Calculated properties

crystal & symmetry & method & result \\
\hline
Sr3US6 & R-3c & r²SCAN+rVV10 & conduction-band density-of-states effective mass 21 mₑ; 300 K effective density of conduction-band states N_C 2.5e+21 cm^-3; ΔE to next CB 0.00 eV; hole effective mass m_h* 1.3 mₑ; hole DOS effective mass 2.6 mₑ; 300 K effective density of valence-band states N_V 1.1e+20 cm^-3 \\
Nb2MoO6 & C2/m & r²SCAN+U & conduction-band density-of-states effective mass 3.1 mₑ; 300 K effective density of conduction-band states N_C 1.3e+20 cm^-3; CB1–CB2 separation within the CBM spin channel 0.01 eV; absolute energy difference between the majority- and minority-spin conduction band edges 0.14 eV; hole effective mass m_h* 4.2 mₑ; hole DOS effective mass 4.8 mₑ \\
MgCdSe2 & P3m1 & r²SCAN+rVV10 & conduction-band density-of-states effective mass 0.16 mₑ; 300 K effective density of conduction-band states N_C 1.6e+18 cm^-3; ΔE to next CB 1.68 eV; hole effective mass m_h* 1.1 mₑ; hole DOS effective mass 2.0 mₑ; 300 K effective density of valence-band states N_V 7.2e+19 cm^-3 \\
Ba2CrHfO6 & I4/mmm & r²SCAN+U & conduction-band density-of-states effective mass 1.6 mₑ; 300 K effective density of conduction-band states N_C 5.1e+19 cm^-3; CB1–CB2 separation within the CBM spin channel 1.51 eV; hole effective mass m_h* 3.0 mₑ; hole DOS effective mass 4.6 mₑ; 300 K effective density of valence-band states N_V 2.5e+20 cm^-3 \\
Ba2Mn(AsO4)2 & P2_1/c & r²SCAN+U & conduction-band density-of-states effective mass 0.45 mₑ; 300 K effective density of conduction-band states N_C 7.6e+18 cm^-3; CB1–CB2 separation within the CBM spin channel 0.51 eV; hole DOS effective mass 17 mₑ; 300 K effective density of valence-band states N_V 1.7e+21 cm^-3; energy separation to the next valence band of the same spin 0.00 eV \\
FeBrO2 & P2/c & r²SCAN+U & conduction-band density-of-states effective mass 3.0 mₑ; 300 K effective density of conduction-band states N_C 1.3e+20 cm^-3; CB1–CB2 separation within the CBM spin channel 0.09 eV; hole effective mass m_h* 0.67 mₑ; hole DOS effective mass 0.93 mₑ; 300 K effective density of valence-band states N_V 2.2e+19 cm^-3 \\
Rb4Pa3US12 & Im-3m & r²SCAN+rVV10 & conduction-band density-of-states effective mass 7.4 mₑ; 300 K effective density of conduction-band states N_C 5.1e+20 cm^-3; CB1–CB2 separation within the CBM spin channel 0.00 eV; hole effective mass m_h* 0.65 mₑ; hole DOS effective mass 3.2 mₑ; 300 K effective density of valence-band states N_V 1.5e+20 cm^-3 \\
Cs2TcOF5 & I4mm & DFT-r2SCAN & conduction-band density-of-states effective mass 4.0 mₑ; 300 K effective density of conduction-band states N_C 2e+20 cm^-3; CB1–CB2 separation within the CBM spin channel 2.59 eV; absolute energy difference between the majority- and minority-spin conduction band edges 0.77 eV; hole effective mass m_h* 16 mₑ; hole DOS effective mass 11 mₑ \\
Li2MgPdF6 & P1 & DFT-r2SCAN & conduction-band density-of-states effective mass 19 mₑ; 300 K effective density of conduction-band states N_C 2.1e+21 cm^-3; ΔE to next CB 3.70 eV; hole effective mass m_h* 14 mₑ; hole DOS effective mass 17 mₑ; 300 K effective density of valence-band states N_V 1.7e+21 cm^-3 \\
Rb2TlNiF6 & R-3 & r²SCAN+U & conduction-band density-of-states effective mass 1.0 mₑ; 300 K effective density of conduction-band states N_C 2.5e+19 cm^-3; CB1–CB2 separation within the CBM spin channel 0.00 eV; hole effective mass m_h* 2.1 mₑ; hole DOS effective mass 3.2 mₑ; 300 K effective density of valence-band states N_V 1.4e+20 cm^-3 \\
Cu4P3Se4 & P-1 & DFT-r2SCAN & conduction-band density-of-states effective mass 1.1 mₑ; 300 K effective density of conduction-band states N_C 3e+19 cm^-3; ΔE to next CB 0.27 eV; hole effective mass m_h* 1.2 mₑ; hole DOS effective mass 2.4 mₑ; 300 K effective density of valence-band states N_V 9.3e+19 cm^-3 \\
Bi(SH)S & Pnma & r²SCAN+rVV10 & conduction-band density-of-states effective mass 1.2 mₑ; 300 K effective density of conduction-band states N_C 3.5e+19 cm^-3; ΔE to next CB 0.16 eV; hole effective mass m_h* 0.83 mₑ; hole DOS effective mass 2.2 mₑ; 300 K effective density of valence-band states N_V 8.3e+19 cm^-3 \\
C6H6CuN2O4 & C2/c & r²SCAN+rVV10 & conduction-band density-of-states effective mass 18 mₑ; 300 K effective density of conduction-band states N_C 2e+21 cm^-3; CB1–CB2 separation within the CBM spin channel 0.00 eV; hole effective mass m_h* 8.1 mₑ; hole DOS effective mass 5.3 mₑ; 300 K effective density of valence-band states N_V 3.1e+20 cm^-3 \\
Li4CoGeO6 & C2 & r²SCAN+U & conduction-band density-of-states effective mass 7.7 mₑ; 300 K effective density of conduction-band states N_C 5.4e+20 cm^-3; CB1–CB2 separation within the CBM spin channel 0.52 eV; absolute energy difference between the majority- and minority-spin conduction band edges 0.20 eV; hole effective mass m_h* 2.7 mₑ; hole DOS effective mass 3.1 mₑ \\
Li3Mg2RuO6 & C2/m & DFT-r2SCAN & conduction-band density-of-states effective mass 11 mₑ; 300 K effective density of conduction-band states N_C 9.5e+20 cm^-3; CB1–CB2 separation within the CBM spin channel 0.01 eV; hole effective mass m_h* 3.2 mₑ; hole DOS effective mass 3.4 mₑ; 300 K effective density of valence-band states N_V 1.6e+20 cm^-3 \\
La2Pd2O5 & P4_2/m & DFT-r2SCAN & conduction-band density-of-states effective mass 1.4 mₑ; 300 K effective density of conduction-band states N_C 4.3e+19 cm^-3; ΔE to next CB 0.99 eV; hole effective mass m_h* 4.7 mₑ; hole DOS effective mass 8.7 mₑ; 300 K effective density of valence-band states N_V 6.4e+20 cm^-3 \\
CuNiGe2O6 & C2/c & r²SCAN+U & conduction-band density-of-states effective mass 9.7 mₑ; 300 K effective density of conduction-band states N_C 7.6e+20 cm^-3; CB1–CB2 separation within the CBM spin channel 0.00 eV; hole effective mass m_h* 10 mₑ; hole DOS effective mass 10 mₑ; 300 K effective density of valence-band states N_V 8.4e+20 cm^-3 \\
Cs2V5O13 & I4mm & r²SCAN+U & conduction-band density-of-states effective mass 5.0 mₑ; 300 K effective density of conduction-band states N_C 2.8e+20 cm^-3; CB1–CB2 separation within the CBM spin channel 0.09 eV; hole DOS effective mass 16 mₑ; 300 K effective density of valence-band states N_V 1.7e+21 cm^-3; energy separation to the next valence band of the same spin 1.82 eV \\
KPbCeCl6 & P-31c & r²SCAN+U & conduction-band density-of-states effective mass 39 mₑ; 300 K effective density of conduction-band states N_C 6e+21 cm^-3; CB1–CB2 separation within the CBM spin channel 0.00 eV; absolute energy difference between the majority- and minority-spin conduction band edges 0.81 eV; hole DOS effective mass 25 mₑ; 300 K effective density of valence-band states N_V 3.1e+21 cm^-3 \\
Sr3(BO3)P & P6_3/mmc & DFT-r2SCAN & conduction-band density-of-states effective mass 0.37 mₑ; 300 K effective density of conduction-band states N_C 5.6e+18 cm^-3; ΔE to next CB 0.21 eV; hole effective mass m_h* 1.2 mₑ; hole DOS effective mass 6.7 mₑ; 300 K effective density of valence-band states N_V 4.4e+20 cm^-3 \\
CsNaPaCl6 & P-31c & r²SCAN+rVV10 & conduction-band density-of-states effective mass 26 mₑ; 300 K effective density of conduction-band states N_C 3.4e+21 cm^-3; CB1–CB2 separation within the CBM spin channel 0.00 eV; absolute energy difference between the majority- and minority-spin conduction band edges 0.34 eV; hole DOS effective mass 23 mₑ; 300 K effective density of valence-band states N_V 2.7e+21 cm^-3 \\
Ac(CN2)Br & P21/m & DFT-r2SCAN & conduction-band density-of-states effective mass 2.7 mₑ; 300 K effective density of conduction-band states N_C 1.1e+20 cm^-3; ΔE to next CB 0.54 eV; hole effective mass m_h* 1.9 mₑ; hole DOS effective mass 2.9 mₑ; 300 K effective density of valence-band states N_V 1.2e+20 cm^-3 \\
RbAuPuSe3 & Cmcm & r²SCAN+rVV10 & conduction-band density-of-states effective mass 7.4 mₑ; 300 K effective density of conduction-band states N_C 5e+20 cm^-3; CB1–CB2 separation within the CBM spin channel 0.00 eV; hole effective mass m_h* 1.9 mₑ; hole DOS effective mass 3.0 mₑ; 300 K effective density of valence-band states N_V 1.3e+20 cm^-3 \\
Li2PHSe4 & Pmn21 & DFT-r2SCAN & conduction-band density-of-states effective mass 1.2 mₑ; 300 K effective density of conduction-band states N_C 3.3e+19 cm^-3; ΔE to next CB 0.00 eV; hole effective mass m_h* 1.2 mₑ; hole DOS effective mass 1.2 mₑ; 300 K effective density of valence-band states N_V 3.5e+19 cm^-3 \\
NiTaO4 & I4_1md & r²SCAN+U & conduction-band density-of-states effective mass 9.3 mₑ; 300 K effective density of conduction-band states N_C 7.1e+20 cm^-3; CB1–CB2 separation within the CBM spin channel 0.00 eV; absolute energy difference between the majority- and minority-spin conduction band edges 1.89 eV; hole effective mass m_h* 2.1 mₑ; hole DOS effective mass 1.5 mₑ \\
K2MgHF3 & Immm & DFT-r2SCAN & conduction-band density-of-states effective mass 0.83 mₑ; 300 K effective density of conduction-band states N_C 1.9e+19 cm^-3; ΔE to next CB 1.75 eV; hole effective mass m_h* 2.3 mₑ; hole DOS effective mass 4.7 mₑ; 300 K effective density of valence-band states N_V 2.5e+20 cm^-3 \\
Rb2ZnH4 & Pnma & DFT-r2SCAN & conduction-band density-of-states effective mass 1.4 mₑ; 300 K effective density of conduction-band states N_C 4.4e+19 cm^-3; ΔE to next CB 0.00 eV; hole effective mass m_h* 2.7 mₑ; hole DOS effective mass 5.3 mₑ; 300 K effective density of valence-band states N_V 3e+20 cm^-3 \\
KMnPuTe3 & P2_1/m & r²SCAN+rVV10 & conduction-band density-of-states effective mass 6.9 mₑ; 300 K effective density of conduction-band states N_C 4.5e+20 cm^-3; CB1–CB2 separation within the CBM spin channel 0.05 eV; absolute energy difference between the majority- and minority-spin conduction band edges 0.69 eV; hole effective mass m_h* 1.9 mₑ; hole DOS effective mass 4.0 mₑ \\
BaCaBr4 & P2/c & r²SCAN+rVV10 & conduction-band density-of-states effective mass 0.43 mₑ; 300 K effective density of conduction-band states N_C 7e+18 cm^-3; ΔE to next CB 0.17 eV; hole effective mass m_h* 3.9 mₑ; hole DOS effective mass 7.8 mₑ; 300 K effective density of valence-band states N_V 5.5e+20 cm^-3 \\
Ca4MgSe5 & R-3m & r²SCAN+rVV10 & conduction-band density-of-states effective mass 1.1 mₑ; 300 K effective density of conduction-band states N_C 2.9e+19 cm^-3; ΔE to next CB 0.55 eV; hole effective mass m_h* 0.79 mₑ; hole DOS effective mass 0.80 mₑ; 300 K effective density of valence-band states N_V 1.8e+19 cm^-3 \\
KLiNpTe3 & P2_1/m & r²SCAN+rVV10 & conduction-band density-of-states effective mass 8.6 mₑ; 300 K effective density of conduction-band states N_C 6.4e+20 cm^-3; CB1–CB2 separation within the CBM spin channel 0.03 eV; hole effective mass m_h* 2.4 mₑ; hole DOS effective mass 5.1 mₑ; 300 K effective density of valence-band states N_V 2.9e+20 cm^-3 \\
KCu2H3Se2O10 & C2/m & DFT-r2SCAN & conduction-band density-of-states effective mass 6.5 mₑ; 300 K effective density of conduction-band states N_C 4.2e+20 cm^-3; CB1–CB2 separation within the CBM spin channel 0.21 eV; absolute energy difference between the majority- and minority-spin conduction band edges 1.82 eV; hole effective mass m_h* 4.2 mₑ; hole DOS effective mass 4.1 mₑ \\